First-principles data

formula & system & method & remark & result \\
\hline
amorphous SiO2 with 4.1 OH per nm² & Co(CO)3(NO) adsorbed on a full inhibitor layer of (dimethylamino)trimethylsilane (bound by SiMe3(NMe2) + H* → SiC3H9* + C2H7N; 2.8 per nm²), less one molecule per cell,, 1.45 nm² cell & r2SCAN+rVV10 & one patch of a glass that a learned potential made; the slab has a lower form & shortest distance from the molecule's O to the surface's H 2.28 Å; Co height of the precursor above the pristine layer's top heavy atom -0.1 Å; net charge of the adsorbed molecule by Bader charge analysis -0.01 e \\
amorphous HfO2 with 6.7 OH/nm² & Hf(NO3)4 adsorbed on a full inhibitor layer of butanethiol (bound by BuSH + OH* → C4H9S* + H2O; 3.3 per nm²), less one molecule per cell,, 1.19 nm² cell & r2SCAN+rVV10 & one patch of a glass that a learned potential made & shortest distance from the molecule's O to the surface's H 2.23 Å; shortest distance from the molecule's Hf to the surface's O 2.16 Å; Hf height of the precursor above the pristine layer's top heavy atom 0.3 Å; net charge of the adsorbed molecule by Bader charge analysis -0.19 e \\